Calculated properties

| crystal | space group | system | theory | result |
|---|---|---|---|---|
| GaVC2 | Cm | +1.5% biaxial strain in the (001) plane | PBEsol | longest distance from Ga to its first shell of neighbours 2.093 Å; strain normal to the (001) plane -1.435 % |
| ordered In0.5Ga1.5O3 | Cm | +1.5% biaxial strain in the (010) plane | PBE | longest distance from Ga to its first shell of neighbours 2.154 Å; strain normal to the (010) plane -0.850 % |
| LaNiGa2 | Cmmm | +2.4% uniaxial strain along [010] | PBE | longest distance from Ga to its first shell of neighbours 2.594 Å; mean transverse strain -0.650 % |
| CuGaO2 | Cmc21 | +0.5% biaxial strain in the (001) plane | rev-vdW-DF2 | longest distance from Ga to its first shell of neighbours 2.000 Å; strain normal to the (001) plane -0.655 % |